First-principles data

compound & space group & system & functional & remark & result \\
\hline
ordered Ba0.5Ca0.5Ag2 & P6/mmm & - & DFT (r2SCAN) & - & atomic volume 26.4 Å³/atom \\
YOsBeB & Pna2_1 & - & DFT (r2SCAN) & - & bulk modulus B 173 GPa \\
HfZrRuPtSb2(021) & Pmm2 & - & DFT (r2SCAN) & may be polar & γ_surf 1.81 J m-2 \\
ZnCo2S3 & I-4m2 & - & r2SCAN+rVV10 & - & crystallographic density D_x 4.23 g/cm^3; energy relative to competing phases 16 meV/atom; atomization energy per atom 4.12 eV atom⁻¹ \\
P4O6Se & P21/c & (110) surface & r2SCAN+rVV10 & - & γ_surf 0.15 J m-2 \\
LiLuTi2O6 & Pmc2_1 & wavelength: 589 & hybrid DFT (HSE06) & - & n(589 nm, HSE06) 2.17; HSE06 birefringence at 589 nm 0.076 \\
Li2Zr3N4 & P-3m1 & - & DFT (r2SCAN) & - & shear modulus of elasticity 117 GPa; elastic modulus 287 GPa \\
KBaCeSbO6 & F-43m & - & hybrid DFT (HSE06) & - & calculated min. direct gap 3.85 eV \\
Cu14Zn9Si3(10-11) & R3m & - & DFT (r2SCAN) & - & γ_surf 1.31 J m-2 \\
Au2Sn & P-3m1 & (01-11) surface & r2SCAN+rVV10 & - & γ_surf 0.63 J m-2 \\
InAsS3 & Cmc2_1 & - & rev-vdW-DF2 & - & heat of formation -0.37 eV atom⁻¹ \\
Tl3TaO4 & I-43m & (110) surface & DFT (r2SCAN) & - & IP 5.60 eV \\